First-principles data

At the PBEsol level, rhombohedral AlPtSr2 (R3m, rhombohedral) shows a volume per atom of 32.8 A^3/atom.
At the PET-OMat-S (machine-learned potential) level, tetragonal CuFe2Zr3 (P4/mmm, tetragonal) shows a volume per atom of 16.4 A^3/atom.
According to HSE06, monoclinic FeSrO2Cl (C2/m, monoclinic) (remark: not the ground state) has a volume per atom of 18.2 A^3/atom.
According to PBEsol, orthorhombic RbCsS2 (Imm2, orthorhombic) has a volume per atom of 38.7 A^3/atom.
At the PBEsol level, monoclinic AuPd3Fe (C2/c, monoclinic) shows a volume per atom of 14.6 A^3/atom.
According to PBEsol, monoclinic Pb3SnMgSe5 (Cm, monoclinic) has a volume per atom of 26.5 A^3/atom.
At the MACE-MPA-0 (machine-learned potential) level, monoclinic Cu4Pt3Co (C2, monoclinic) shows a volume per atom of 13.4 A^3/atom.
According to r2SCAN, tetragonal RaLi2GeSe4 (I-42m, tetragonal) has a volume per atom of 26.9 A^3/atom.